DFT results

At the one-shot HSE06 on r²SCAN+rVV10 orbitals and geometries level, a freestanding HfO2 membrane with (-111) faces and 5 cation layers, derived from the monoclinic P21/c polymorph (with 1 × (3 O replaced by 2 N) on each face per 44 Å² cell) (remark: this method missed its lab check; the k-mesh can miss a band edge) shows an IE from the bulk valence band edge (two-face mean) of 7.66 eV. At the one-shot HSE06 on r²SCAN+rVV10 orbitals and geometries level, a vacuum-separated Hf0.5Zr0.5O2 (011) slab containing 8 cation planes and constructed from the non-centrosymmetric orthorhombic structure (space group Pca2_1) (polar axis c, Hf and Zr in alternate planes, at -3% biaxial strain, bare, faces named by its polarization as cut) (remark: not checked against measurements; the film left that phase as it relaxed, and what it became depends on the search; the k-mesh can miss a band edge) shows an ionization potential of the positively poled surface of 6.70 eV, a VBM depth below the vacuum level of the negative polar face of 6.70 eV, an electron affinity of the positive polar surface of 1.60 eV, an electron affinity of the negative polar surface of 1.60 eV and a calculated Eg (counting any surface states) of 5.10 eV. At the r²SCAN+rVV10 level, a vacuum-separated ZrO2 (001) slab containing 6 cation planes and constructed from the non-centrosymmetric orthorhombic structure (space group Pca2_1) (polar axis c, 1×2 cell, with 3 × (OH⁻ added on the positive face and H⁺ added on the negative face) per 53 Å² cell) (remark: the same calculation in HSE06 missed its lab check; sensitive to the arrangement of H; the k-mesh can miss a band edge) shows an ionisation energy from the bulk band edge (polarisation's positive face) of 7.24 eV and an ionisation potential from the bulk valence band maximum at the negatively polarised face of 6.73 eV.